{"formula": "triclinic In₆Ga₂P₃As₅", "sg": "P1", "case": "Ga_{P}[0] (next to 2 Ga and 2 In), 32-atom host supercell", "xc": "DFT (r2SCAN)", "remark": "doubtful: the moment doesn't fit the electron count, so bands are partly filled on this k-mesh", "net spin magnetic moment per cell [Bohr magnetons]": 0.560, "largest atomic spin magnetic moment [Bohr magnetons]": 0.075}
{"formula": "orthorhombic RuNiAl₁₂", "sg": "Amm2", "case": "V_{Al}[0] (next to 9 Al and 2 Ni), supercell size: 28 atoms, reference: pure elements", "xc": "r2SCAN-L", "remark": "doubtful: it includes the strain energy of another functional's geometry", "E_f [eV]": 0.08}
{"formula": "triclinic Ga₆AsP₄Sb", "sg": "P1", "xc": "MACE-MPA-0 (machine-learned potential)", "longitudinal acoustic velocity (polycrystalline average) [km/s]": 4.674, "aggregate shear-wave velocity VS [km/s]": 2.462, "elastic Debye temperature θD [K]": 290.4}
{"formula": "orthorhombic TiMoAl₂", "sg": "Imm2", "xc": "DFT (r2SCAN)", "a [Å]": 3.507, "unit-cell edge length b [Å]": 4.187, "unit cell dimension c [Å]": 8.447, "crystal density [g/cm3]": 5.296, "⟨dNN⟩ [Å]": 2.710, "separation of the closest pair of atoms [Å]": 2.688}
{"formula": "tetragonal CaCo₄P₂", "sg": "P4₂/mnm", "case": "Zr_{Ca}, substituted fraction x = 1/4", "xc": "DFT (LDA)", "remark": "doubtful: it includes the strain energy of another functional's geometry", "substitution energy [eV]": -0.95}
{"formula": "monoclinic ZnTiSiO₅", "sg": "Cc", "case": "In_{Zn}, substituted fraction x = 1/4", "xc": "WC", "net spin magnetic moment per cell [Bohr magnetons]": 0.996, "largest atomic spin magnetic moment [Bohr magnetons]": 0.642}
{"formula": "orthorhombic GaTaO₄", "sg": "Pbcn", "xc": "r2SCAN+D3(BJ)", "conduction-band effective mass [m_e]": 0.82}
{"formula": "monoclinic Zn₃Mo₂O₉", "sg": "P2₁/m", "case": "As_{O} (site 7 of 7), substituted fraction x = 1/18", "xc": "PBEsol+DMFT", "largest long-lived d-shell local moment in the paramagnetic state [Bohr magnetons]": 0.206, "largest instantaneous d-electron local moment [Bohr magnetons]": 1.627}
{"formula": "orthorhombic Mg₃MnO₄", "sg": "Pmmm", "case": "F_{O} (site 1 of 3), substituted fraction x = 1/16", "xc": "B3LYP", "remark": "doubtful", "net spin magnetic moment per cell [Bohr magnetons]": 0.249, "largest atomic spin magnetic moment [Bohr magnetons]": 4.477}
{"formula": "orthorhombic Hf₂TiNi₄Ge₄", "sg": "Immm", "case": "V_{Hf}[0], supercell size: 33 atoms, reference: pure elements", "xc": "DFT (r2SCAN)", "E_f [eV]": 3.68}
{"formula": "tetragonal FePt₂Au", "sg": "P4/mmm", "xc": "PBEsol+DMFT", "computed Eg [eV]": 0.00}
{"formula": "orthorhombic TiSnS₃Se", "sg": "Imm2", "xc": "hybrid DFT (HSE06)", "remark": "doubtful: it includes the strain energy of another functional's geometry", "enthalpy of formation [eV atom⁻¹]": -0.86}
{"formula": "Ag2FeSnSeS3", "sg": "Pmn21", "xc": "DFT (PBEsol)", "remark": "not the ground state", "crystal density [g/cm3]": 5.172, "⟨dNN⟩ [Å]": 2.349, "a [Å]": 7.781, "unit-cell edge length b [Å]": 7.002, "unit cell dimension c [Å]": 6.663, "avg. distance from Se to its 4 NNs [Å]": 2.558}
{"formula": "double perovskite Cs₂NaCeCl₆", "case": "Rb_{Cs}, substituted fraction x = 1/8", "xc": "DFT (r2SCAN)", "substitution energy [eV]": 0.31}
{"formula": "rock-salt TiC", "sg": "Fm-3m", "case": "Cd substituting for Ti, 1 in 16", "xc": "SevenNet-l3i5 (machine-learned potential)", "substitution energy [eV]": 6.33}
{"formula": "orthorhombic IrGe₄", "sg": "Ccce", "case": "(001) slab, 5.7 Å thick film", "xc": "DFT (r2SCAN)", "surface energy γ [J m⁻²]": 0.93}
{"formula": "TiNi2Al", "sg": "P63/mmc", "case": "Tl substituting for Al, 1 in 8", "xc": "hybrid DFT (HSE06)", "substitution energy [eV]": 2.20}
{"formula": "monoclinic NbVSb₄", "sg": "Cm", "case": "(010) slab, 5.4 Å thick film", "xc": "DFT (PBEsol)", "DOS within ~0.2 eV of EF [states/eV per atom]": 0.774}
{"formula": "FeCr2O4", "sg": "Cmcm", "xc": "hybrid DFT (HSE06)", "computed energy separation between the highest filled and lowest empty states [eV]": 2.628, "largest atomic spin magnetic moment [Bohr magnetons]": 3.564}
{"formula": "tetragonal YGeS", "sg": "P4/nmm", "case": "(101) slab, 17.2 Å thick film", "xc": "vdW-DF-cx", "remark": "doubtful: it includes the strain energy of another functional's geometry", "surface energy γ [J m⁻²]": 1.10}
{"formula": "orthorhombic BaSn₂O₃", "sg": "Imma", "case": "(001) slab, 10.3 Å thick film", "xc": "optPBE-vdW", "electron affinity [eV]": 3.06}
{"formula": "tetragonal VAgGa", "sg": "P4/nmm", "case": "Ta_{V}, substituted fraction x = 1/8", "xc": "DFT (LDA)", "remark": "doubtful: it includes the strain energy of another functional's geometry", "substitution energy [eV]": 0.52}
{"formula": "hexagonal PuIr₃B₂", "sg": "P6/mmm", "case": "Pd_{Ir}, substituted fraction x = 1/18", "xc": "MS-B86bl", "remark": "doubtful: it includes the strain energy of another functional's geometry", "substitution energy [eV]": 0.54}
{"formula": "LiSr3Be3B3O9F4", "sg": "R3m", "case": "S substituting for F (3-fold site), 1 in 8", "xc": "DFT (r2SCAN)", "a [Å]": 10.43, "unit cell dimension c [Å]": 8.559, "mean dopant–neighbour distance over the 3 closest atoms [Å]": 2.148, "change in average atomic volume [%]": 2.336}
{"formula": "monoclinic Ru₄NiSi₅", "sg": "C2/m", "xc": "DFT (r2SCAN)", "separation of the closest pair of atoms [Å]": 2.452}
{"formula": "orthorhombic LaZrCu", "sg": "Cmcm", "case": "(001) slab, 4.9 Å thick film", "xc": "DFT (r2SCAN)", "surface energy γ [J m⁻²]": 1.16}
{"formula": "hexagonal Ca₃PtAl₃Sn₂", "sg": "P6̄2m", "case": "(101̄0) slab, 12.5 Å thick film", "xc": "HISS+SOC", "DOS within ~0.2 eV of EF [states/eV per atom]": 0.341}
{"formula": "tetragonal Hf₄FeSi", "sg": "P4/mcc", "case": "(101) slab, 6.1 Å thick film", "xc": "hybrid DFT (HSE06)", "DOS within ~0.2 eV of EF [states/eV per atom]": 0.628}
{"formula": "ZnIn2SnAs4", "sg": "I-42m", "case": "Cd substituting for Zn, 1 in 4", "xc": "DFT (r2SCAN)", "a [Å]": 6.025, "unit cell dimension c [Å]": 12.02, "mean dopant–neighbour distance over the 4 closest atoms [Å]": 2.628, "change in average atomic volume [%]": 1.445}
{"formula": "tetragonal Sc₅CN₄", "sg": "I4/m", "case": "(100) slab, 10.7 Å thick film", "xc": "optB88-vdW", "vacuum work function [eV]": 3.99}
{"formula": "tetragonal UCuC₂", "sg": "P4/nmm", "case": "(100) slab, 5.2 Å thick film", "xc": "DFT (r2SCAN)", "net magnetization [μB per atom]": 0.56}
{"formula": "tetragonal La₂Pd₂In", "sg": "P4/mbm", "xc": "DFT (LDA)", "DOS within ~0.4 eV of EF [states/eV per atom]": 0.675}